Calculated properties

Zr3C2Si in P63/mmc, Ga substituting for Si, 1 in 8; BEEF-vdW; density of states within about 0.4 eV of the Fermi level: 0.285 states/eV per atom